Calculated properties

When Ga at the Hg position in Mg2HgS3 in No. 43 (1 in 4) is calculated with DFT (PBEsol), the substitution energy is 0.06 eV.
We ran BLYP on Bi at the Ca position in CaLa2Se4 in No. 10 (1 in 4) (remark: doubtful: it includes the strain energy of another functional's geometry) and found that its substitution energy is 5.11 eV.
We ran PET-OMat-S (machine-learned potential) on As at the P position in Ta4CoP in No. 124 (1 in 4) and found that its substitution energy is 1.22 eV.
When Y substituting for Zr in Zr2PdAl3 in R-3m (1 in 8) is calculated with PET-MAD-S 1.6 (machine-learned potential), the substitution energy is 0.35 eV.
When Nb substituting for Pt in TiSnPt2Se8 in P-1 (1 in 4) is calculated with r²SCAN+SOC (remark: doubtful: it includes the strain energy of another functional's geometry), the substitution energy is -0.82 eV.
When In at the Ga position (12-fold site) in Ca3Zn2Ga9 in No. 12 (1 in 18) is calculated with r2SCAN meta-GGA, the substitution energy is -0.07 eV.
We ran HSE06 hybrid DFT on Mg substituting for Ti in Hf3TiC4 in C2/m (1 in 6) (remark: doubtful: it includes the strain energy of another functional's geometry) and found that its substitution energy is 5.20 eV.
We ran HSE06 hybrid DFT on Sn substituting for Ge in wurtzite-stannite Cu2ZnGeS4 in Pmn21 (1 in 4) (remark: doubtful: it includes the strain energy of another functional's geometry) and found that its substitution energy is 0.09 eV.
When Se at the B position in CrB-type NiB (1 in 12) is calculated with DFT (PBEsol), the substitution energy is 4.37 eV.
We ran PET-OMat-S (machine-learned potential) on Rh substituting for Ti in geikielite (MgTiO3) in R-3 (1 in 8) and found that its substitution energy is 7.66 eV.
We ran MACE-MPA-0 (machine-learned potential) on Cr at the Co position in Heusler TiCo2Al in No. 225 (1 in 16) and found that its substitution energy is 1.36 eV.
We ran HSE06 hybrid DFT on Ga substituting for In (3-fold site) in Ba3In5 in P63/mmc (1 in 20) and found that its substitution energy is 0.18 eV.
We ran r²SCAN+SOC on Sc at the Lu position in Lu3Au3Sb4 in No. 220 (1 in 12) (remark: doubtful: it includes the strain energy of another functional's geometry) and found that its substitution energy is 0.35 eV.
We ran r²SCAN+D3(BJ)-ATM on Au at the Zn position in orthorhombic ZnGeN2 (1 in 8) (remark: doubtful: it includes the strain energy of another functional's geometry) and found that its substitution energy is 4.46 eV.
When As substituting for P (site 1 of 3) in In3Ga2P5 in C2 (1 in 15) is calculated with HSE06 hybrid DFT, the substitution energy is 0.04 eV.
When vanadium at the Zr position in AlB2-type ZrB2 (1 in 8) is calculated with PET-OMAD-S (machine-learned potential), the substitution energy is 1.52 eV.
When Li at the Au position in La6AuGa in No. 12 (1 in 4) is calculated with HSE06 hybrid DFT, the substitution energy is 1.23 eV.
We ran HSE06 hybrid DFT on Ga at the Al position in AgAlSSe in No. 24 (1 in 8) (remark: doubtful: it includes the strain energy of another functional's geometry) and found that its substitution energy is 0.93 eV.
When Cu at the Cr position in WCrMn4 in No. 216 (1 in 4) is calculated with HSE06 hybrid DFT (remark: doubtful: it includes the strain energy of another functional's geometry), the substitution energy is -9.61 eV.
We ran r²SCAN+rVV10 on Nb at the Bi position in GeBi2Te4 in No. 166 (1 in 8) and found that its substitution energy is 0.27 eV.
When Bi at the As position in beta-As2Te3 (1 in 14) is calculated with PBEsol+D3(BJ), the substitution energy is -0.21 eV.
When W at the Ca position in CaY2Al9 in No. 166 (1 in 4) is calculated with DFT (PBEsol) (remark: doubtful), the substitution energy is 2.82 eV.
When Sn at the Ag position (site 1 of 2) in Ag3PSe4 in No. 31 (1 in 12) is calculated with DFT-LDA (remark: doubtful: it includes the strain energy of another functional's geometry), the substitution energy is 0.13 eV.
We ran SevenNet-l3i5 (machine-learned potential) on F at the N position in pyrite-type SiN2 (1 in 16) and found that its substitution energy is -2.05 eV.